formula	symmetry	system	method	result
YbPd	Pm-3m	(100) face, outermost layer Yb, subsurface Pd and, on the other side, outermost layer Pd, subsurface Yb	r2SCAN	average surface energy of the two slab faces 1.52 J m-2; mean direction-averaged surface stress (tensile positive) -0.1 N/m
GaSiSe3	P-31m	-	r2SCAN+rVV10	cell volume per atom 23.1 Å³ per atom